First-principles data

According to LAK on r²SCAN geometries, an O atom (neighbours Ga at 1.84 Å (which has 3 O), In at 2.14 Å (6 O), In at 2.28 Å (6 O); 2.87 Å from the defect) at an O vacancy (charge +1; the missing O was bonded to 2 Ga and 1 Zn; nearest metals Ga at 1.8 Å, Ga at 1.8 Å, Zn at 2.4 Å, Ga at 3.9 Å and In at 3.9 Å) in InGaZnO4 (amorphous) (remark: not checked against measurements; a learned potential made the glass; this form is never the stable one in HSE06) has a ¹⁷O isotropic hyperfine coupling constant of -36.1 MHz, a ¹⁷O HFC tensor principal value of least magnitude of -21.5 MHz, an intermediate-magnitude ¹⁷O A-tensor principal component of -22.2 MHz and a largest-magnitude ¹⁷O A-tensor principal component of -64.6 MHz. According to HSE06 on r²SCAN geometries, an O atom (neighbours Zn at 1.94 Å (which has 4 O), Zn at 2.00 Å (4 O), Zn at 2.02 Å (4 O), Zn at 2.15 Å (5 O); 2.38 Å from the defect) with the most spin in its sphere at interstitial H (charge 0; as H on metal; nearest metals Zn at 1.7 Å, Zn at 1.7 Å, Zn at 2.6 Å, Zn at 3.3 Å and Ga at 3.4 Å) in amorphous In-Ga-Zn oxide (In:Ga:Zn = 1:3:6) (remark: a learned potential made the glass; the structure isn't a minimum in HSE06; this form is never the stable one in HSE06) has a ¹⁷O isotropic hyperfine coupling constant of -32.0 MHz, a ¹⁷O HFC tensor principal value of least magnitude of 33.0 MHz, an intermediate-magnitude ¹⁷O A-tensor principal component of 33.0 MHz and a largest-magnitude ¹⁷O A-tensor principal component of -162 MHz. According to r2SCAN meta-GGA, an O atom (neighbours Zn at 1.88 Å (which has 4 O), Zn at 1.88 Å (3 O), Zn at 1.88 Å (4 O); 3.33 Å from the defect) at an O vacancy (charge +1; the missing O was bonded to 1 Ga and 3 Zn; nearest metals Zn at 1.6 Å, Zn at 1.7 Å, Zn at 2.4 Å, Ga at 3.1 Å and Ga at 3.3 Å) in amorphous Ga-Zn mixed oxide with a molar Ga-to-Zn ratio of 1:1 (remark: not checked against measurements; a learned potential made the glass; this form is never the stable one in HSE06) has a ¹⁷O isotropic hyperfine coupling constant of -43.5 MHz, a ¹⁷O HFC tensor principal value of least magnitude of -34.1 MHz, an intermediate-magnitude ¹⁷O A-tensor principal component of -34.5 MHz and a largest-magnitude ¹⁷O A-tensor principal component of -62.1 MHz. According to HSE06 on r²SCAN geometries, an O atom (neighbours Ga at 1.88 Å (which has 4 O), Zn at 2.00 Å (4 O), In at 2.10 Å (4 O), Zn at 2.21 Å (5 O); 3.78 Å from the defect) at an O vacancy (charge +1; the missing O was bonded to 2 In and 2 Zn; nearest metals In at 2.0 Å, Zn at 2.0 Å, In at 2.5 Å, Zn at 2.6 Å and Zn at 3.5 Å) in amorphous oxide with a metal composition of In:Ga:Zn = 1:1:2 (remark: not checked against measurements; a learned potential made the glass; this form is never the stable one in HSE06) has a ¹⁷O isotropic hyperfine coupling constant of -29.4 MHz, a ¹⁷O HFC tensor principal value of least magnitude of -20.9 MHz, an intermediate-magnitude ¹⁷O A-tensor principal component of -21.2 MHz and a largest-magnitude ¹⁷O A-tensor principal component of -46.0 MHz. At the r2SCAN meta-GGA level, an O atom (neighbours Ga at 1.77 Å (which has 4 O), Ga at 1.78 Å (3 O); 3.28 Å from the defect) at an O vacancy (charge +1; the missing O was bonded to 4 Ga; nearest metals Ga at 1.7 Å, Ga at 2.1 Å, Ga at 2.2 Å, Ga at 2.3 Å and Ga at 3.3 Å) in Ga2O3 (amorphous) (remark: not checked against measurements; a learned potential made the glass; this form is never the stable one in HSE06) shows a ¹⁷O isotropic hyperfine coupling constant of -26.9 MHz, a ¹⁷O HFC tensor principal value of least magnitude of -16.3 MHz, an intermediate-magnitude ¹⁷O A-tensor principal component of -17.3 MHz and a largest-magnitude ¹⁷O A-tensor principal component of -47.1 MHz.